ωB97M-V//ωB97X-D3(BJ) run on gaseous InMe(NMe2)⁻, anion of: (dimethylamido)(methyl)indium finished: ground-state spin multiplicity = 1
LAK run on orthorhombic Li4Ba3Sb4 (Immm, no. 71), r2SCAN structure, axes a < b < c (remark: without dispersion, so weakly bound layers or chains may lie too far apart; its Fermi surface is small, so slight doping could change this greatly; it has a gap, or nearly one, in some functional, so may be no metal) finished: ballistic conductance per area (across the (001) plane) = 0.00143 ×10¹⁵ S/m², ballistic conductance per area (across the (100) plane) = 0.00643 ×10¹⁵ S/m², ballistic conductance per area (across the (010) plane) = 0.0103 ×10¹⁵ S/m², ballistic conductance per area (across the (110) plane) = 0.00789 ×10¹⁵ S/m², ballistic conductance per area (across the (101) plane) = 0.00618 ×10¹⁵ S/m², ballistic conductance per area (across the (011) plane) = 0.00933 ×10¹⁵ S/m²
DFT (PBEsol) run on AlN(10-10)-supported Ti_4 cluster (bare support), lowest form found, unreacted with the surface (remark: the same calculation in r2SCAN+rVV10 missed its lab check; the flat form isn't level) finished: binding energy per atom against isolated adatoms (positive if bound) = 0.56 eV, energy to detach one atom as an isolated adatom = 0.81 eV, energy per atom relative to the bulk metal = 0.90 eV, binding energy per atom against free atoms (positive if bound) = 4.92 eV
ωB97M-V//PBE0-D3(BJ) run on gas-phase reaction HfCp2Cl2 + HF → HfCp2FCl + HCl finished: reaction enthalpy at 298 K = -12.4 kJ/mol, Gibbs energy of reaction at 298 K and 1 bar = -16 kJ/mol, Gibbs energy of reaction at 500 K and 1 bar = -18 kJ/mol, Gibbs energy of reaction at 700 K and 1 bar = -21 kJ/mol
r2SCAN ΔSCF on r2SCAN+rVV10 geometries run on TiN(111), with a full layer of O in the places of the next N, and H on one O in three, C atom (in C4HF5, which has no bond to the surface; bonded to 2 C and F) of reacted hexafluorobutadiene (split into C4HF5 (with H from the slab, with no bond to the surface) and HF (with H from the slab, with no bond to the surface)), coverage 1.08 per nm² (remark: not checked against measurements; an idealized termination; other products may be lower) finished: initial-state part of the C 1s shift (relative to C bonded to 2 C and F in gaseous C4F6, after adding the adsorbate-free surface's work function) = -1.92 eV
optB88-vdW//rev-vdW-DF2 run on c-C(CHCH3)CHCHCHCHCH/Ru(10-11) (remark: the same calculation in rev-vdW-DF2 missed its lab check) finished: formation energy (against CH4(g) and H2(g)) = 4.84 eV
HSE06 hybrid DFT run on interstitial oxygen near the interface between amorphous Al2O3 and the underlying amorphous InGaZn4O7, 1.4 Å into the amorphous Al2O3 from interface 2, bonded to 2 Al + 1 In at charge +1, bonded to 2 Al + 1 In at charge -2 (remark: one site in one model; the defect moves or rebonds away from this site; its depth differs with its charge) finished: net spin moment (charge state -1) = 1 μB, length of the O atom's shortest bond, to Al (charge state -1) = 1.776 Å, intrinsic atomic orbital (IAO) charge of the O atom (charge state -1) = -0.89 e, largest Hirshfeld spin of one atom, on O (charge state -1) = 0.70 μB
PBE0-D3(BJ)//ωB97X-D3(BJ) run on dissociative electron capture by gaseous B(SiH3)3 to form the B(SiH3)2⁻ anion and neutral SiH3 (remark: not checked against measurements) finished: thermochemical threshold energy at 0 K = 1.69 eV